compound & case & method & remark & result \\
\hline
am-InGaZnO$_{4}$ & Zn atom (neighbours O at 1.97, 2.06, 2.07, 2.15 and 2.30 Å; H at 2.00 Å; nearest metal Zn at 2.73 Å; 2.0 Å from the defect) at interstitial H (charge 0; as H on metal; nearest metals Zn at 1.7 Å, Zn at 2.0 Å, Ga at 2.7 Å, Zn at 2.9 Å and In at 3.2 Å) & r2SCAN & a learned potential made the glass; the isotropic part lacks core polarization; this form is never the stable one in HSE06 & zinc-67 isotropic hyperfine constant -19.7 MHz; principal value of A(⁶⁷Zn) with the smallest magnitude -12.2 MHz; intermediate-magnitude principal component of the zinc-67 hyperfine interaction -23.2 MHz; largest-magnitude ⁶⁷Zn A-tensor principal component -23.8 MHz \\
amorphous oxide with a metal composition of In:Ga:Zn = 2:1:1 & Zn atom (bonded to 4 O; 3.96 Å from the defect) at interstitial H (charge +1; as a hydroxyl; nearest metals In at 2.6 Å, Ga at 2.6 Å, In at 2.6 Å, Ga at 2.6 Å and In at 2.9 Å) & r2SCAN & such values missed their lab check; a learned potential made the glass; includes a lasting rearrangement of the glass & ⁶⁷Zn NQCC (C_Q) 28.7 MHz; EFG asymmetry parameter η 0.81 \\